First-principles data

| Crystal | Symmetry | Case | Functional | Result |
|---|---|---|---|---|
| FePtNi | P3m1, trigonal | under biaxial strain of -2% in the (0001) plane | PET-OMat-S (machine-learned potential) | strain energy 14.36 meV atom⁻¹; ⟨σ$_{∥}$⟩ (tension positive) -9.159 GPa |
| ordered Ga$_{0.5}$Al$_{0.5}$Sb$_{0.25}$As$_{0.75}$ | Cm, monoclinic | under biaxial strain of +1.5% in the (010) plane | GFN1-xTB (tight binding) | strain energy 3.746 meV atom⁻¹; ⟨σ$_{∥}$⟩ (tension positive) 1.665 GPa |
| ZnO | F$\bar{4}$3m, cubic | [111] axis strained by +3%, remaining dimensions unchanged | Tersoff (force field) | strain energy 7.161 meV atom⁻¹; uniaxial normal stress (compression negative) 6.435 GPa |
| 1T-HfS$_{2}$ | - | under biaxial strain of +2% in the (0001) plane | LDA | strain energy 8.256 meV atom⁻¹; ⟨σ$_{∥}$⟩ (tension positive) 3.300 GPa |
| ordered Mg$_{0.25}$Zn$_{0.75}$O | Cm, monoclinic | strained +1.8% in shear between [010] and [100] | r²SCAN | strain energy 0.482 meV atom⁻¹; tangential stress 0.755 GPa |
| AgSbSe$_{2}$ | P4/mmm, tetragonal | uniaxial strain ε = -0.75% along [110] | PET-OMat-S (machine-learned potential) | strain energy 0.409 meV atom⁻¹; uniaxial normal stress (compression negative) -0.703 GPa |
| HgS | P6$_{3}$mc, hexagonal | uniaxial strain ε = +2% along [11$\bar{2}$0] | SevenNet-l3i5 (machine-learned potential) | strain energy 1.296 meV atom⁻¹; uniaxial normal stress (compression negative) 0.772 GPa |
| AlPN$_{2}$ | - | 2D sheet, in-plane strain: -0.8%, biaxial | PBE+D4 | strain energy 2.529 meV atom⁻¹; mean in-plane 2D stress (positive = tensile) -2.593 N/m |
| AgCu$_{3}$As$_{4}$S$_{4}$ | Pm, monoclinic | -3% biaxial (001) strain at constant perpendicular cell length | PET-OMat-S (machine-learned potential) | strain energy 17.34 meV atom⁻¹; ⟨σ$_{∥}$⟩ (tension positive) -4.797 GPa |
| ZrNbN$_{2}$ | P4/mmm, tetragonal | under biaxial strain of -3% in the (001) plane | PET-OMat-S (machine-learned potential) | strain energy 43.32 meV atom⁻¹; ⟨σ$_{∥}$⟩ (tension positive) -21.75 GPa |
| LuScO$_{3}$ | R3m, rhombohedral | uniaxial strain ε = +1.5% along [0001] | rev-vdW-DF2 | strain energy 1.791 meV atom⁻¹; uniaxial normal stress (compression negative) 2.562 GPa |
| CdZn3S3Se | Cm | +1.6% biaxial strain in the (001) plane, other dimensions held | PET-MAD-S 1.6 (machine-learned potential) | strain energy 5.090 meV atom⁻¹; ⟨σ$_{∥}$⟩ (tension positive) 2.256 GPa |
| ordered GaP$_{0.5}$As$_{0.5}$ | P3m1, trigonal | under biaxial strain of +2.4% in the (0001) plane | MACE-MPA-0+D3(BJ) (machine-learned potential) | strain energy 12.84 meV atom⁻¹; ⟨σ$_{∥}$⟩ (tension positive) 3.824 GPa |
| 3R-MoSSe | R3m | -1% biaxial strain in the (0001) plane | SevenNet-0+D3(BJ) (machine-learned potential) | strain energy 2.633 meV atom⁻¹; ⟨σ$_{∥}$⟩ (tension positive) -2.328 GPa |
| GeSe | - | sheet, -0.8% uniaxial strain in its plane, at right angles to a shortest lattice vector | PET-OMAD-S (machine-learned potential) | strain energy 0.347 meV atom⁻¹; uniaxial stress (tension positive) -0.259 N/m |
| Cd$_{6}$SSe$_{5}$ | P3m1, trigonal | strained +2.25% in shear between [0001] and [11$\bar{2}$0] | GGA-PBE | strain energy 0.598 meV atom⁻¹; tangential stress 0.289 GPa |